Computed values

| crystal | space group | theory | absorption cross section per unit volume of a small sphere in water from 400 to 700 nm [μm²/μm³] | absorption cross section per unit volume of a small sphere in water from 700 to 1350 nm [μm²/μm³] |
|---|---|---|---|---|
| Mn6RuRh | #123 | DFT-r2SCAN | 12 | 3.9 |